Relaxed structures from a DFT study of interstitial B at the 90° Shockley partial in C (Fd-3m)

They can include metastable forms and reference structures, such as a clean host or a free molecule. Learned potentials proposed many of the starting structures, and made any amorphous part.

The host after the guest has left (C576, net moment 2 μB), relaxed in r2SCAN:
576
Lattice="12.3639 -12.4029 0.0097 13.8274 12.4029 -0.0127 0 0 10.0687" pbc="T T T"
C 12.924 -10.568 0.018
C 14.336 -10.04 0.018
C 9.927 -8.503 0.012
C 14.278 -8.498 0.012
C 11.371 -7.985 0.012
C 15.701 -7.97 0.007
C 6.939 -6.438 0.01
C 11.344 -6.436 0.009
C 15.685 -6.448 0.004
C 8.407 -5.906 0.003
C 12.797 -5.93 0.008
C 12.81 -4.392 0.008
C 14.268 -3.897 0.006
C 5.401 -3.845 0.004
C 9.898 -3.836 0.006
C 18.596 -2.481 0.001
C 14.322 -2.371 0.006
C 9.958 -2.285 0.009
C 15.784 -1.884 0.002
C 2.351 -1.815 0.017
C 11.472 -1.792 0.008
C 15.791 -0.406 0.008
C 24.048 -0.271 -0.002
C 2.19 -0.249 0.035
C 11.622 -0.247 0.019
C 0.7 0.265 0.02
C 4.978 0.314 0.046
C 13.107 0.252 0.01
C 17.911 1.723 0.008
C 13.264 1.798 0.009
C 22.39 1.811 0.002
C 4.834 1.888 0.006
C 9 1.928 0.016
C 14.77 2.295 0.009
C 19.389 2.308 0.022
C 23.823 2.349 0
C 10.434 2.376 0.005
C 14.836 3.845 0.006
C 10.49 3.901 0
C 19.33 3.853 0.013
C 16.327 4.345 0.008
C 11.938 4.395 0.001
C 20.797 4.397 0.005
C 11.954 5.93 -0.002
C 16.329 5.912 0.004
C 13.4 6.44 -0.001
C 17.796 6.443 0.005
C 13.374 7.985 -0.003
C 17.767 8.009 -0.001
C 10.474 8.485 -0.008
C 14.814 8.505 -0.002
C 14.745 10.053 -0.001
C 11.817 10.56 -0.009
C 8.774 0.446 0.173
C 7.272 0.457 0.842
C 6.948 1.942 1.137
C 17.838 -6.452 1.249
C 7.664 -3.806 1.235
C 7.672 -2.229 1.204
C 22.014 -1.873 1.232
C 21.897 -0.3 1.245
C 20.456 0.207 1.219
C 15.48 1.751 1.247
C 8.329 2.473 1.246
C 5.481 4.449 1.227
C 12.567 10.045 1.249
C 10.756 -10.573 1.274
C 12.18 -10.047 1.275
C 12.113 -8.501 1.272
C 16.425 -8.478 1.259
C 9.18 -7.986 1.273
C 13.546 -7.986 1.27
C 9.148 -6.425 1.267
C 13.523 -6.447 1.267
C 19.281 -5.969 1.255
C 6.19 -5.926 1.271
C 10.612 -5.913 1.27
C 14.965 -5.941 1.264
C 19.281 -4.477 1.26
C 10.621 -4.359 1.268
C 14.978 -4.415 1.264
C 6.171 -4.341 1.26
C 20.706 -3.976 1.252
C 12.099 -3.863 1.269
C 16.424 -3.928 1.259
C 20.689 -2.526 1.325
C 16.468 -2.411 1.253
C 3.123 -2.322 1.275
C 12.162 -2.32 1.271
C 17.919 -1.979 1.252
C 4.584 -1.762 1.283
C 13.646 -1.825 1.268
C 9.261 -1.738 1.25
C 13.767 -0.278 1.272
C 4.433 -0.201 1.344
C 9.513 -0.19 1.312
C 15.273 0.209 1.254
C 2.888 0.29 1.305
C 10.969 0.281 1.285
C 24.73 0.258 1.259
C 11.105 1.83 1.268
C 20.181 1.779 1.306
C 2.712 1.851 1.269
C 17.059 2.223 1.25
C 12.574 2.325 1.265
C 21.625 2.333 1.277
C 4.101 2.398 1.259
C 17.071 3.809 1.256
C 12.644 3.869 1.26
C 21.553 3.883 1.266
C 8.349 3.958 1.252
C 18.564 4.339 1.271
C 9.787 4.427 1.255
C 14.115 4.371 1.26
C 9.797 5.939 1.254
C 14.129 5.92 1.257
C 18.547 5.926 1.265
C 11.231 6.448 1.254
C 15.591 6.434 1.258
C 11.208 7.981 1.251
C 15.563 7.991 1.257
C 12.634 8.5 1.252
C 17.017 8.526 1.258
C 13.986 10.571 1.253
C 13.844 12.142 1.257
C 18.165 -0.515 1.383
C 19.567 -0.545 2.103
C 7.369 -0.159 2.317
C 19.941 -1.996 2.435
C 6.207 2.465 2.433
C 12.928 -10.567 2.535
C 14.338 -10.038 2.535
C 9.93 -8.503 2.534
C 14.279 -8.499 2.529
C 11.374 -7.984 2.532
C 15.701 -7.977 2.524
C 15.683 -6.455 2.522
C 6.931 -6.448 2.531
C 11.346 -6.434 2.529
C 17.117 -5.955 2.514
C 8.402 -5.908 2.523
C 12.8 -5.927 2.527
C 17.123 -4.452 2.52
C 12.816 -4.385 2.526
C 8.398 -4.33 2.513
C 18.559 -3.991 2.524
C 14.277 -3.887 2.524
C 5.432 -3.815 2.524
C 9.892 -3.831 2.527
C 18.559 -2.52 2.52
C 22.785 -2.377 2.512
C 9.941 -2.276 2.532
C 14.341 -2.348 2.524
C 5.386 -2.219 2.515
C 15.804 -1.862 2.518
C 2.343 -1.817 2.528
C 11.464 -1.788 2.535
C 7.019 -1.696 2.451
C 15.924 -0.314 2.51
C 24.052 -0.271 2.515
C 2.184 -0.248 2.539
C 17.377 0.139 2.505
C 22.561 0.241 2.506
C 0.707 0.265 2.526
C 13.104 0.253 2.538
C 17.703 1.691 2.526
C 13.265 1.798 2.521
C 22.392 1.813 2.529
C 4.809 1.938 2.525
C 8.968 1.877 2.514
C 14.77 2.296 2.513
C 23.828 2.348 2.525
C 10.42 2.353 2.522
C 14.835 3.846 2.514
C 19.305 3.807 2.539
C 10.481 3.892 2.515
C 6.204 3.96 2.468
C 16.326 4.346 2.513
C 7.634 4.45 2.503
C 11.934 4.389 2.516
C 20.787 4.374 2.527
C 7.637 5.948 2.511
C 11.951 5.927 2.512
C 16.331 5.915 2.513
C 9.076 6.44 2.516
C 13.399 6.437 2.513
C 17.803 6.448 2.517
C 9.065 7.95 2.518
C 13.373 7.983 2.511
C 17.777 8.026 2.514
C 10.479 8.487 2.507
C 14.812 8.503 2.513
C 14.742 10.051 2.512
C 11.826 10.562 2.502
C 11.613 -0.245 2.55
C 8.821 0.318 2.553
C 19.357 2.194 2.565
C 5.027 0.442 2.698
C 19.358 -0.142 3.43
C 6.519 0.451 3.376
C 6.851 1.929 3.669
C 5.486 4.448 3.748
C 10.759 -10.577 3.795
C 12.182 -10.049 3.795
C 12.114 -8.502 3.791
C 16.424 -8.471 3.787
C 9.177 -7.987 3.793
C 13.547 -7.985 3.789
C 9.147 -6.428 3.785
C 13.524 -6.446 3.786
C 17.842 -6.448 3.77
C 19.285 -5.956 3.779
C 6.184 -5.932 3.786
C 10.612 -5.914 3.786
C 14.966 -5.938 3.783
C 19.283 -4.453 3.784
C 10.622 -4.36 3.785
C 14.98 -4.409 3.784
C 6.169 -4.345 3.78
C 12.102 -3.861 3.785
C 16.423 -3.921 3.78
C 20.704 -3.929 3.778
C 7.658 -3.809 3.771
C 16.472 -2.401 3.785
C 20.682 -2.39 3.783
C 3.113 -2.331 3.781
C 12.17 -2.318 3.787
C 7.664 -2.227 3.752
C 17.9 -1.949 3.786
C 22.067 -1.867 3.762
C 4.552 -1.763 3.779
C 13.655 -1.816 3.784
C 9.222 -1.739 3.81
C 18.004 -0.428 3.773
C 13.789 -0.27 3.787
C 21.928 -0.3 3.763
C 4.284 -0.194 3.841
C 15.269 0.227 3.778
C 2.838 0.284 3.808
C 10.92 0.288 3.82
C 24.749 0.254 3.771
C 11.097 1.831 3.786
C 15.452 1.773 3.776
C 2.709 1.855 3.787
C 12.573 2.325 3.78
C 16.986 2.268 3.772
C 21.628 2.336 3.809
C 4.101 2.414 3.786
C 8.294 2.392 3.756
C 17.045 3.827 3.774
C 8.332 3.92 3.761
C 12.643 3.869 3.775
C 21.551 3.879 3.789
C 18.543 4.34 3.783
C 9.778 4.408 3.771
C 14.113 4.371 3.774
C 9.792 5.929 3.77
C 14.129 5.919 3.772
C 18.539 5.925 3.776
C 11.232 6.439 3.768
C 15.589 6.432 3.772
C 11.212 7.97 3.764
C 15.561 7.988 3.771
C 12.639 8.495 3.767
C 17.012 8.522 3.771
C 12.576 10.039 3.765
C 13.994 10.569 3.769
C 13.861 12.14 3.771
C 9.367 -0.194 3.858
C 20.187 1.782 3.895
C 20.495 0.254 4.152
C 6.426 -0.179 4.831
C 14.281 -8.496 5.048
C 11.371 -7.987 5.05
C 15.703 -7.967 5.042
C 6.925 -6.451 5.048
C 11.344 -6.436 5.046
C 15.688 -6.443 5.04
C 8.399 -5.916 5.04
C 12.8 -5.926 5.045
C 17.128 -5.938 5.032
C 12.816 -4.383 5.044
C 17.14 -4.42 5.037
C 8.401 -4.342 5.029
C 14.278 -3.881 5.042
C 18.588 -3.933 5.043
C 5.399 -3.845 5.038
C 9.897 -3.838 5.041
C 22.809 -2.41 5.023
C 5.337 -2.291 5.028
C 9.957 -2.286 5.044
C 14.342 -2.339 5.044
C 11.474 -1.791 5.044
C 15.804 -1.848 5.04
C 6.793 -1.723 4.963
C 15.941 -0.297 5.037
C 24.083 -0.281 5.023
C 17.432 0.183 5.023
C 22.636 0.2 5.004
C 13.111 0.255 5.044
C 17.681 1.734 5.022
C 13.26 1.802 5.041
C 4.834 1.888 5.04
C 9.001 1.927 5.05
C 14.755 2.305 5.039
C 23.824 2.34 5.049
C 6.209 2.446 4.965
C 10.436 2.376 5.038
C 6.2 3.95 4.997
C 10.491 3.901 5.033
C 14.827 3.851 5.036
C 7.634 4.439 5.016
C 11.939 4.395 5.033
C 16.313 4.355 5.036
C 20.768 4.368 5.042
C 7.638 5.942 5.02
C 11.955 5.929 5.03
C 16.324 5.915 5.034
C 9.076 6.441 5.024
C 13.402 6.438 5.031
C 17.792 6.443 5.034
C 9.064 7.958 5.026
C 13.377 7.982 5.029
C 17.765 8.009 5.03
C 10.49 8.472 5.017
C 14.816 8.502 5.031
C 14.747 10.05 5.032
C 11.842 10.548 5.02
C 12.929 -10.568 5.055
C 14.339 -10.039 5.054
C 9.923 -8.511 5.052
C 18.619 -2.402 5.055
C 20.062 -1.908 5.108
C 2.352 -1.816 5.051
C 2.193 -0.249 5.071
C 11.626 -0.245 5.054
C 0.708 0.264 5.057
C 4.978 0.314 5.081
C 22.39 1.781 5.054
C 19.269 2.255 5.072
C 19.273 3.828 5.051
C 8.775 0.446 5.207
C 20.432 -0.418 5.504
C 7.273 0.457 5.876
C 7.671 -2.23 6.238
C 21.899 -0.435 6.161
C 6.948 1.941 6.171
C 10.759 -10.58 6.31
C 12.182 -10.05 6.311
C 12.114 -8.503 6.307
C 16.426 -8.476 6.294
C 9.158 -8.014 6.306
C 13.548 -7.984 6.305
C 9.135 -6.44 6.301
C 13.526 -6.443 6.302
C 17.841 -6.448 6.282
C 19.283 -5.965 6.287
C 6.182 -5.927 6.304
C 10.606 -5.921 6.303
C 14.969 -5.932 6.299
C 19.285 -4.468 6.292
C 10.618 -4.362 6.302
C 14.986 -4.4 6.298
C 6.169 -4.341 6.294
C 20.714 -3.973 6.313
C 12.1 -3.862 6.303
C 16.435 -3.905 6.295
C 7.661 -3.807 6.268
C 20.711 -2.481 6.325
C 16.489 -2.369 6.295
C 3.122 -2.323 6.31
C 12.166 -2.316 6.306
C 17.934 -1.892 6.297
C 22.106 -1.941 6.289
C 4.584 -1.762 6.318
C 13.654 -1.814 6.304
C 9.261 -1.738 6.284
C 13.784 -0.268 6.305
C 18.056 -0.328 6.273
C 9.514 -0.19 6.346
C 15.271 0.231 6.301
C 24.735 0.249 6.293
C 2.888 0.289 6.341
C 10.971 0.282 6.319
C 11.107 1.83 6.303
C 15.451 1.777 6.301
C 2.714 1.851 6.305
C 21.553 2.234 6.306
C 12.576 2.327 6.303
C 16.984 2.276 6.301
C 4.102 2.398 6.293
C 8.33 2.473 6.279
C 17.04 3.834 6.3
C 21.505 3.834 6.297
C 12.644 3.87 6.297
C 8.35 3.956 6.285
C 9.789 4.424 6.287
C 14.113 4.372 6.298
C 18.535 4.355 6.305
C 5.483 4.451 6.261
C 9.799 5.936 6.285
C 14.129 5.92 6.294
C 18.535 5.932 6.296
C 11.235 6.443 6.288
C 15.589 6.434 6.295
C 11.215 7.971 6.286
C 15.562 7.991 6.293
C 12.64 8.494 6.287
C 17.016 8.526 6.292
C 12.576 10.036 6.285
C 13.991 10.567 6.29
C 13.848 12.138 6.295
C 4.432 -0.202 6.379
C 19.902 1.717 6.361
C 19.514 0.164 6.472
C 7.369 -0.159 7.35
C 17.121 -5.95 7.546
C 17.13 -4.441 7.548
C 8.397 -4.332 7.545
C 18.567 -3.978 7.543
C 18.582 -2.496 7.544
C 5.385 -2.219 7.55
C 7.018 -1.696 7.485
C 24.028 -0.286 7.532
C 17.406 0.18 7.542
C 22.503 0.206 7.506
C 22.36 1.778 7.538
C 8.969 1.877 7.549
C 23.812 2.331 7.545
C 6.207 2.464 7.467
C 6.204 3.958 7.501
C 7.634 4.447 7.535
C 7.638 5.943 7.54
C 9.081 6.429 7.545
C 9.073 7.929 7.546
C 13.374 7.981 7.549
C 17.776 8.027 7.55
C 14.742 10.049 7.55
C 11.832 10.552 7.546
C 12.928 -10.569 7.569
C 14.339 -10.039 7.57
C 9.918 -8.516 7.561
C 14.279 -8.498 7.562
C 11.368 -7.99 7.562
C 15.702 -7.975 7.557
C 15.686 -6.451 7.554
C 6.926 -6.449 7.56
C 11.343 -6.438 7.56
C 8.397 -5.912 7.554
C 12.8 -5.928 7.559
C 12.816 -4.384 7.559
C 14.28 -3.882 7.557
C 5.431 -3.814 7.558
C 9.89 -3.832 7.56
C 22.805 -2.4 7.555
C 9.94 -2.276 7.565
C 14.347 -2.341 7.559
C 19.964 -1.965 7.607
C 2.343 -1.818 7.565
C 11.464 -1.788 7.568
C 15.815 -1.846 7.558
C 15.943 -0.299 7.561
C 2.183 -0.249 7.576
C 11.614 -0.245 7.584
C 0.703 0.264 7.563
C 8.822 0.318 7.587
C 13.107 0.255 7.571
C 17.678 1.734 7.578
C 13.266 1.8 7.567
C 4.809 1.937 7.559
C 14.77 2.299 7.569
C 19.269 2.272 7.595
C 10.421 2.353 7.557
C 14.833 3.848 7.562
C 19.274 3.839 7.574
C 10.482 3.89 7.55
C 11.935 4.389 7.553
C 16.321 4.351 7.564
C 20.769 4.37 7.555
C 11.952 5.926 7.55
C 16.329 5.918 7.557
C 13.399 6.437 7.552
C 17.8 6.453 7.555
C 10.487 8.472 7.551
C 14.813 8.502 7.55
C 5.027 0.441 7.732
C 19.645 -0.472 7.839
C 6.519 0.451 8.41
C 18.202 -0.481 8.624
C 20.697 -2.505 8.735
C 6.85 1.929 8.703
C 10.747 -10.579 8.82
C 12.176 -10.052 8.824
C 12.111 -8.504 8.822
C 16.424 -8.473 8.82
C 9.175 -7.989 8.818
C 13.546 -7.987 8.82
C 17.841 -6.453 8.8
C 9.146 -6.428 8.815
C 13.524 -6.447 8.818
C 19.282 -5.965 8.806
C 6.187 -5.926 8.819
C 10.611 -5.915 8.817
C 14.967 -5.938 8.814
C 19.283 -4.47 8.805
C 10.621 -4.362 8.816
C 14.982 -4.41 8.814
C 6.17 -4.343 8.813
C 20.706 -3.966 8.814
C 12.1 -3.864 8.817
C 16.431 -3.918 8.81
C 7.659 -3.807 8.804
C 16.484 -2.395 8.816
C 3.113 -2.331 8.817
C 12.166 -2.32 8.819
C 7.664 -2.226 8.786
C 17.95 -1.952 8.802
C 22.022 -1.875 8.826
C 4.552 -1.763 8.814
C 13.651 -1.823 8.817
C 9.222 -1.738 8.844
C 13.78 -0.276 8.82
C 21.897 -0.303 8.798
C 15.29 0.215 8.828
C 20.464 0.215 8.827
C 2.837 0.283 8.843
C 24.716 0.254 8.804
C 11.097 1.831 8.823
C 15.479 1.758 8.842
C 20.163 1.801 8.807
C 2.708 1.855 8.821
C 17.035 2.24 8.844
C 12.573 2.324 8.819
C 21.614 2.329 8.803
C 4.101 2.413 8.82
C 8.293 2.391 8.79
C 17.06 3.821 8.832
C 8.332 3.919 8.795
C 12.644 3.869 8.814
C 21.549 3.881 8.809
C 5.484 4.445 8.781
C 9.779 4.405 8.805
C 14.115 4.371 8.816
C 18.551 4.36 8.827
C 9.793 5.924 8.805
C 14.129 5.92 8.812
C 18.541 5.934 8.816
C 11.231 6.439 8.808
C 15.589 6.433 8.813
C 11.21 7.972 8.807
C 15.561 7.989 8.809
C 12.636 8.497 8.807
C 17.012 8.522 8.808
C 12.57 10.043 8.806
C 13.989 10.569 8.808
C 13.846 12.139 8.805
C 4.284 -0.195 8.876
C 9.367 -0.193 8.892
C 10.92 0.288 8.854
C 6.426 -0.179 9.865
C 6.793 -1.722 9.997
C 18.363 0.185 10.047
C 6.208 2.445 9.999
C 6.199 3.949 10.03
C 17.126 -5.947 10.063
C 17.133 -4.436 10.066
C 8.405 -4.337 10.062
C 18.597 -3.954 10.066
C 22.771 -2.378 10.067
C 5.338 -2.291 10.063
C 19.822 -0.085 10.051
C 22.578 0.237 10.057
C 7.632 4.438 10.05
C 7.636 5.938 10.054
C 9.076 6.434 10.059
C 9.062 7.942 10.058
